DFT results

aminated monoclinic HfO2(001), with 3.8 bridging NH2 and 3.8 bridging OH per nm², then modified (NH2 replaced by Cl: 3.8 per nm²), recoil ejection of HfCl from the surface, kick along the outward normal to the group HfCl as a whole with ligands that it shared with its neighbours, which has 5 Hf-O and 1 Cl-Hf bonds to the surface and whose Hf lies 2.26 Å below the highest atom, 1.06 nm² cell at 0 K, one trajectory after a recoil of 14.53 eV | r2SCAN molecular dynamics (remark: may be off, as the trajectory didn't conserve energy well) | potential energy change at 14.8 fs 1.62 eV | potential energy change at 31.3 fs 3.73 eV | potential energy change at 49.3 fs 5.99 eV | potential energy change at 71.8 fs 8.15 eV | potential energy change at 98.8 fs 8.74 eV | potential energy change at 132.25 fs 9.35 eV
fluorinated α-Al2O3(0001), with 15.3 bridging F per nm², then modified (O replaced by 2 F: 2.2 per nm²), recoil ejection of AlF from the surface, kick along the outward normal to the group AlF as a whole, which has 4 Al-F bonds to the surface and whose Al lies 1.34 Å below the highest atom, 1.37 nm² cell at 0 K, one trajectory after a recoil of 13.36 eV | r2SCAN molecular dynamics | potential energy change at 7.25 fs 1.61 eV | potential energy change at 14.82 fs 3.89 eV | potential energy change at 23.25 fs 5.79 eV | potential energy change at 35.69 fs 6.57 eV | potential energy change at 48.05 fs 7.16 eV | potential energy change at 61.67 fs 7.51 eV
monolayer of WSe2, one impact of a neutral 25 eV H atom, incident along the normal, on a line that passes 0.51 Å from Se at the top and 1.48 Å from W 1.7 Å below the top, slab at 0 K, depths below the host's highest atom, negative above it | r2SCAN molecular dynamics (remark: the pseudopotentials make the closest collision's repulsion too low; one trajectory, not a mean) | potential energy change at 15.5 fs 0.16 eV | potential energy change at 56 fs 0.96 eV
W(110) without adsorbates, one impact of a neutral 75 eV Ar atom, incident along the normal, aimed at a point 0.1 Å from the middle of the widest gap between the top atoms, on a line that passes 1.57 Å from W at the top and 1.73 Å from W at the top, slab at 0 K, depths below the host's highest atom, negative above it | r2SCAN molecular dynamics (remark: one trajectory, not a mean) | potential energy change at 319.7 fs 32.58 eV | potential energy change at 362.1 fs 33.85 eV | potential energy change at 698.9 fs 22.15 eV